Calculations on TeSe2 (C2, monoclinic) (biaxially strained by -1.5% in the (010) plane) with LDA (remark: doubtful: it relaxed to a cell whose proportions differ from the given one's by over 8%) yield a total energy per atom referenced to zero strain of 3.811 meV/atom and a ⟨σ∥⟩ (tension positive) of -1.537 GPa.

With SevenNet-l3i5 (machine-learned potential), we obtain for AlSc3N4 (I4/mmm, tetragonal) (biaxially strained by -0.5% in the (001) plane) a total energy per atom referenced to zero strain of 0.684 meV/atom and a ⟨σ∥⟩ (tension positive) of -2.035 GPa.

With Stillinger-Weber (force field), we obtain for Hg4CdSe2Te3 (Imm2) (+1% biaxial strain in the (010) plane) a total energy per atom referenced to zero strain of 1.390 meV/atom and a ⟨σ∥⟩ (tension positive) of 0.708 GPa.

With r2SCAN, we obtain for HgCd3S2Se2 (R3m, rhombohedral) (shear strain of +3.38% between the [0001] and [11-20] directions) a total energy per atom referenced to zero strain of 1.293 meV/atom and a shear component of the stress tensor of 0.451 GPa.

With PBEsol, we obtain for Lu4Ba3O9 (R32, rhombohedral) (biaxially strained by -1% in the (0001) plane) a total energy per atom referenced to zero strain of 2.573 meV/atom and a ⟨σ∥⟩ (tension positive) of -2.676 GPa.

Calculations on Sr4GeTeI2 (P2/m, monoclinic) (+3% uniaxial strain parallel to [100]) with PET-OMAD-S (machine-learned potential) yield a total energy per atom referenced to zero strain of 3.445 meV/atom and an axial stress under uniaxial loading (tensile positive) of 0.983 GPa.

With PET-OMat-S (machine-learned potential), we obtain for 33R-SiC (+1% (11-20) biaxial strain, out-of-plane dimension fixed) a total energy per atom referenced to zero strain of 3.501 meV/atom and a ⟨σ∥⟩ (tension positive) of 5.277 GPa.

Calculations on AlB2-type YSi2 (uniaxial [1-100] strain of +3.6%, laterally clamped) with PBEsol (remark: doubtful) yield a total energy per atom referenced to zero strain of 6.244 meV/atom.